Calculated properties

Within HSE06-D3//r²SCAN+rVV10, SiH2(NEt2)2 adsorbed on dried amorphous SiO2, with strained, exposed Si and 1.4 free OH per nm² (coverage 0.69 per nm², reacted: split into SiC4H12N (on O) and C4H10N (on Si), 1 Si-N bond opened) (remark: the same calculation in r2SCAN+rVV10 missed its lab check; one small patch, and a learned potential made the glass; the surface is metastable, as it has a lower form; other products may be lower) is found to have a reactive adsorption energy from the gas (negative if exothermic) of -4.01 eV. Within HSE06-D3//r²SCAN+rVV10, SiI4 adsorbed on bare Ge(100), with buckled dimers (p(2×2)) (coverage 0.78 per nm², reacted: split into SiI2 (on Ge) and 2 × I (on Ge), 2 I-Si bonds opened) (remark: the same calculation in r2SCAN+rVV10 missed its lab check; other products may be lower) is found to have a reactive adsorption energy from the gas (negative if exothermic) of -3.45 eV. Within HSE06-D3//r²SCAN+rVV10, SiMe3Cl adsorbed on bare wurtzite ZnO(10-10) (coverage 0.75 per nm², reacted: split into SiC3H9 (on O) and Cl (on Zn), 1 Si-Cl bond opened) (remark: not checked against measurements; other products may be lower) is found to have a reactive adsorption energy from the gas (negative if exothermic) of -2.39 eV. Within HSE06-D3//r²SCAN+rVV10, MoF6 adsorption on clean P4_2/mnm TiO2(110) (coverage 0.87 per nm², reacted: split into MoOF4 (with O from the surface, on O and Ti) and 2 × F (on Ti), 2 Mo-F bonds opened) (remark: not checked against measurements; depends on the slab's thickness; other products may be lower) is found to have a reactive adsorption energy from the gas (negative if exothermic) of -2.66 eV. N2O adsorbed on Si(100)-(2×1), with one Cl on each dimer atom (coverage 0.85 per nm², reacted: split into N2 (unbound) and O (on Si), 1 N-O bond opened) was studied in RPBE-D3//r²SCAN+rVV10 (remark: not checked against measurements; other products may be lower), where its reactive adsorption energy from the gas (negative if exothermic) equals -4.15 eV. Within HSE06-D3//r²SCAN+rVV10, CO2 on an amorphous InGaZnO4 film surface with [OH] = 6.9 nm⁻² (coverage 0.86 per nm², reacted: CHO3 (with OH from the surface, on In and Zn)) (remark: not checked against measurements; one small patch, and a learned potential made the glass; the surface is metastable, as it has a lower form; other products may be lower) is found to have a reactive adsorption energy from the gas (negative if exothermic) of -1.07 eV. AlMe2Cl adsorbed on Ir(111), with a quarter layer of O in fcc hollows (2×2) (coverage 0.98 per nm², reacted: split into AlCH3Cl (on Ir and O) and CH3 (on O), 1 Al-C bond opened) was studied in vdW-DF2 (remark: not checked against measurements; counts from the monomer, though the vapour can be largely dimers; other products may be lower), where its reactive adsorption energy from the gas (negative if exothermic) equals -1.96 eV. tricarbonyl(2,3-dimethylbutadiene)ruthenium adsorbed on bare Mo(110) (coverage 0.89 per nm², reacted: split into RuC8H10O2 (on Mo) and CO (on Mo), 1 Ru-C bond opened) was studied in vdW-DF2 (remark: the same calculation in r2SCAN+rVV10 missed its lab check; other products may be lower), where its reactive adsorption energy from the gas (negative if exothermic) equals -3.01 eV.